First-principles data

rutile TiO<sub>2</sub>, aluminum–fluorine complex (AlTi–FO), charge -1, spin 1/2, about C1 symmetry, nucleus: Ti with 6 O at 1.92 to 2.00 Å, 3.57 Å from the atom with the most spin, mean of 2 alike / PBEsol on HSE06 geometries (remark: not checked against measurements) / nuclear quadrupole coupling constant C<sub>Q</sub> of ⁴⁷Ti: -11.2 MHz